First-principles data

Task: estimate the DFT-r2SCAN result for Se_Ti at the unstable stacking fault along the 1/3[-12-10] slip path on (10-10) in Ti in P6_3/mmc, no. 194 (remark: this method probably overstates the magnetism).
Answer: d_min(Se–X) at the site nearest the fault plane, X = any neighboring atom 2.628 Å and nearest-neighbor distance of Se far from the fault 2.837 Å

Task: estimate the r2SCAN-D4/SMD//B3LYP-D4 result for Si-N cleavage by F⁻(aq) + NH4⁺(aq) in Si(NHSiH3)F2-NHSiH3 (SiN cluster model) (reactants plus 3 explicit H2O, preformed etchant complex conc. 1 M, associative mechanism) (remark: this method missed its lab check).
Answer: Gibbs energy of the third reaction intermediate (adduct) minus the summed Gibbs energies of the individual reactants at 25 °C 21.4 kJ/mol, ΔG(isolated reactants → Si–N cleavage TS4) at 25 °C 31.0 kJ/mol and relative Gibbs energy of the post-reaction complex (25 °C, separated reactants as zero) -38.7 kJ/mol

Task: estimate the ωB97X-D3(BJ) result for the homogeneous gas-phase protolytic reaction between SiBr4 and CH3CH2OH producing SiBr3OCH2CH3 and HBr.
Answer: length of the new silicon–oxygen bond in the first reaction product 1.61 Å, MBO(Si–O) for the new bond in the first product 1.32, net atomic charge of Si in the first product by Hirshfeld partitioning 0.34 e, H-Br distance (new bond, second product) 1.42 Å and H-Br Mayer BO (bond formed, product 2) 0.99

Q: What does rev-vdW-DF2 give for the TS for inward diffusion of O at Rh(111) (the least strongly bound of 14.2 O/nm² adsorbed atoms (8 per cell), the others staying on the surface, on the path between its preferred site in the top 2.15 Å and its preferred site 2.15 to 4.3 Å below the surface)?
A: The lower of the two O vibrational frequencies perpendicular to the path (host atoms fixed) is 552 cm⁻¹ and the vibrational wavenumber of O in the frozen host (upper of two modes normal to the path) is 708 cm⁻¹.

Task: estimate the r2SCAN on HSE06 geometries result for the sulfur-boron pair (S_{C}–B_{C}) in C in Fd-3m, no. 227 (charge 0, spin 1/2, about Cs symmetry, nucleus: C with 3 C at 1.52 to 1.54 Å and 1 B at 1.55 Å, 2.53 Å from the atom with the most spin).
Answer: integrated spin magnetization in the atom's Voronoi volume 0.024 electrons

Q: What does HSE06+D3(BJ) give for an O vacancy near the interface of amorphous HfO2 on monolayer MoS2 (2.2 Å into the amorphous HfO2 from interface 2, at a site bonded to 3 Hf, Fermi level at the VBM of monolayer MoS2, against O2 molecules) (remark: one site in one model; a lower structure may be missing; not checked against measurements)?
A: The defect formation energy in charge state +2 is -0.78 eV.

Task: estimate the RPBE ΔSCF on r2SCAN+rVV10 geometries result for a C atom (in CH3; bonded to 3 H, and to Pt of the surface; one of 2 alike) of reacted AlMe3 (split into CH3Al (on Pt) and 2 × CH3 (on Pt)) on uncovered (111) face of platinum (0.94 nm⁻² coverage) (remark: its lab check passed, but had no case like this; other products may be lower).
Answer: BE(C 1s) relative to the Fermi edge with single-line experimental calibration 283.03 eV

Q: What does r2SCAN ΔSCF on r2SCAN+rVV10 geometries give for a surface O atom (bonded to H and 2 Hf; donating an H bond to O; 0.2 Å above the adsorbate-free surface's top heavy atom) beside reacted EtOH (split into C2H5O (on Hf) and H (on O)) on bare amorphous HfO2 (coverage 0.84 per nm²) (remark: its lab check passed, but had no case like this; one small patch, and a learned potential made the glass; other products may be lower)?
A: The E_B(O 1s) (adsorbate-free surface E_vac = 0, calibrated to one experimental line) is 536.96 eV, the XPS chemical shift of O 1s from the substrate component is 1.36 eV, the O 1s BE shift from the substrate line (initial-state part only) is 0.53 eV and the final-state term of ΔE_B(O 1s) relative to the substrate peak is 0.83 eV.

Task: estimate the DFT-PBEsol result for Hf migration in bulk Ru (remark: the same calculation in r2SCAN missed its lab check).
Answer: E_m(Hf_Ru–V_Ru) 2.42 eV

Q: What does TASK on r2SCAN+rVV10 geometries give for 2H-MoTe2 (P63/mmc) with a substitutional Ta_Mo density of 5.4×10²⁰ cm⁻³ (4.17% of the Mo sublattice) (non-SOC calculation, bulk layered phase, ordered array of charge-neutral dopants, undoped lattice constants from r2SCAN+rVV10) (remark: not checked against measurements)?
A: The free-hole-to-acceptor ratio p/N_A is 1.

Q: What does HISS give for a near-interface Si vacancy in Si2N2O/Si(001) (Δz = 2.3 Å into Si from interface 1, site with coordination 4 (all Si)) (remark: one site in one model; shallow levels aren't counted; a nearby site is lower; a lower state of another sort isn't counted; includes a wider rearrangement of the stack)?
A: The charge state of lowest formation energy with E_F at the silicon valence band edge is 2 e and the stable charge q with the Fermi energy at the bottom of the Si conduction band is 0.00 e.

Q: What does r2SCAN+rVV10//rev-vdW-DF2 give for the reaction Mo(PhEt)2* → Mo(cyclo[C(CHCH3)CHCHCHCHCH])(PhEt)* + H* on Mo(110) precovered with 0.6 PhEt per nm² (1.75 nm² cell, PhEt: ethylbenzene) (remark: the same calculation in rev-vdW-DF2 missed its lab check on clean surfaces' barriers)?
A: The transition-state energy relative to the adsorbed reactant is 0.38 eV.